Simulation summary

- initially bare Si(100), with buckled dimers (p(2×2)), after adding 10.2 Cl per nm², one impact of a neutral 25 eV Xe atom, incident along the normal, on a line that passes 1.55 Å from Cl 0.7 Å below the top and 1.81 Å from Cl 1.9 Å below the top, slab at 0 K, depths below the host's highest atom, negative above it: r2SCAN molecular dynamics (remark: one trajectory, not a mean) kinetic energy (KE) of the substrate atoms at a simulation time of 1.3 fs 0.00 eV, kinetic energy (KE) of the substrate atoms at a simulation time of 11.6 fs 0.00 eV, kinetic energy (KE) of the substrate atoms at a simulation time of 22.3 fs 0.01 eV, kinetic energy (KE) of the substrate atoms at a simulation time of 33.3 fs 0.19 eV, kinetic energy (KE) of the substrate atoms at a simulation time of 44.9 fs 1.86 eV, kinetic energy (KE) of the substrate atoms at a simulation time of 57.9 fs 5.34 eV